First-principles data

Q: What does r2SCAN+rVV10 with HSE06 band edges give for Pt(111) on BaO-ended BaSnO3(001) (cubic perovskite structure)?
A: The Schottky barrier to the conduction band is 0.657 eV.

Task: estimate the r2SCAN+rVV10 with HSE06 band edges result for P-3m1 Co2AlSi2(11-20) on Pnma Ca3AsN(100) (remark: this method failed a lab check: a barrier's change between two metals on one substrate).
Answer: Schottky barrier to the conduction band 1.10 eV and Schottky barrier to the valence band 0.527 eV

Task: estimate the r2SCAN+rVV10 with HSE06 band edges result for P63/mmc AlTi4N3(0001) on R-3m TlErS2(0001) (remark: this method failed a lab check: a barrier's change between two metals on one substrate; 4f levels left out).
Answer: Schottky barrier to the conduction band 0.975 eV and Schottky barrier to the valence band 0.838 eV

Task: estimate the r2SCAN+rVV10 with HSE06 band edges result for Fm-3m Pt(111) on Ibam Ba2ZnSb2(010) (remark: this method failed a lab check: a barrier's change between two metals on one substrate).
Answer: Schottky barrier to the conduction band 0.249 eV and Schottky barrier to the valence band 0.366 eV

Q: What does r2SCAN+rVV10 with HSE06 band edges give for Fm-3m Cs2PtCl6(110) with a Pm-3m FeCo(110) overlayer (remark: this method failed a lab check: a barrier's change between two metals on one substrate)?
A: The Schottky barrier to the conduction band is 0.498 eV and the Schottky barrier to the valence band is 2.66 eV.

Q: What does r2SCAN+rVV10 with HSE06 band edges give for Pm-3m SrTl(100) on P42/nmc ZrO2(100), fit 2 (remark: this method failed a lab check: a barrier's change between two metals on one substrate)?
A: The Schottky barrier to the conduction band is 0.881 eV and the Schottky barrier to the valence band is 4.81 eV.

Q: What does r2SCAN+rVV10 with HSE06 band edges give for Pm-3m BaSnO3(110) with a P21/m NbSe3(001) overlayer (remark: this method failed a lab check: a barrier's change between two metals on one substrate)?
A: The Schottky barrier to the conduction band is -0.242 eV and the Schottky barrier to the valence band is 2.83 eV.

Q: What does r2SCAN+rVV10 with HSE06 band edges give for Fm-3m SrO(100) with a Fm-3m ScSb(100) overlayer (remark: this method failed a lab check: a barrier's change between two metals on one substrate)?
A: The Schottky barrier to the conduction band is 2.14 eV and the Schottky barrier to the valence band is 2.64 eV.

Task: estimate the r2SCAN+rVV10 with HSE06 band edges result for I41md NbP(101) on F-43m InP(110) (remark: this method failed a lab check: a barrier's change between two metals on one substrate).
Answer: Schottky barrier to the conduction band 0.247 eV and Schottky barrier to the valence band 1.14 eV

Task: estimate the r2SCAN+rVV10 with HSE06 band edges result for R-3m Ca2PI(10-14) with a Fm-3m TiN(100) overlayer (remark: this method failed a lab check: a barrier's change between two metals on one substrate).
Answer: Schottky barrier to the conduction band 0.836 eV and Schottky barrier to the valence band 1.49 eV

Q: What does r2SCAN+rVV10 with HSE06 band edges give for P-3m1 HfSe2(0001) with a Fm-3m Ir2P(111) overlayer (remark: this method failed a lab check: a barrier's change between two metals on one substrate)?
A: The Schottky barrier to the conduction band is 0.160 eV and the Schottky barrier to the valence band is 0.839 eV.

Q: What does r2SCAN+rVV10 with HSE06 band edges give for F-43m InAs(110) with a Fd-3m LaRu2(110) overlayer (remark: this method failed a lab check: a barrier's change between two metals on one substrate)?
A: The Schottky barrier to the conduction band is -0.312 eV and the Schottky barrier to the valence band is 0.603 eV.